First-principles data

| formula | symmetry | case | functional | remark | result |
|---|---|---|---|---|---|
| ordered Zr0.5Ti0.5Si(010) slab | Pmc21 | 15.3 Å film | LDA | - | density of states within about 0.2 eV of the Fermi level 0.612 states/eV per atom |
| NbSSe | R3m | - | PBE+D3(BJ) | - | density of states within about 0.2 eV of the Fermi level 0.852 states/eV per atom; mean Fermi velocity 2.484 10⁵ m/s |
| xenotime YPO4 | - | neutral phosphorus vacancy, 36-atom cell | PBEsol | - | net spin moment of the cell 5 μB; largest spin moment on one atom 1.198 μB |
| Zr2Si(101) slab | I4/mcm | 8.2 Å film | vdW-DF-cx | doubtful: it includes the strain energy of another functional's geometry | surface energy 2.40 J/m2 |